Crystal & Space group & Case & Theory & 100 × F_cubic/F_harmonic at classical thermal displacements & % of heat-carrying phonon scattering from 4ph processes & off-diagonal contribution to lattice thermal conductivity in percent \\
\hline
B₅Ba₂LiO₁₀ & P2₁/m & at 600 K & r2SCAN meta-GGA & 18 & 21 & 37 \\
NbO2I & Pnma & at 600 K & r²SCAN+rVV10 & 20 & 13 & 6 \\
CuInMo₂O₈ & C2/c & at 600 K & r2SCAN meta-GGA & 21 & 21 & 36 \\
NbO2F & Cc & at 300 K & r2SCAN meta-GGA & 15 & 16 & 17 \\
AgCrHfS₄ & Imma & at 300 K & r2SCAN meta-GGA & 19 & 10 & 5 \\
MgHgTe2 & P-4m2 & at 300 K & r²SCAN+rVV10 & 26 & 35 & 5 \\
9R-BaMnO3 & R-3m & at 300 K & r²SCAN+U & 15 & 6 & 5 \\
Ba4HfAs4 & P42/nmc & at 300 K & r²SCAN+rVV10 & 19 & 7 & 11 \\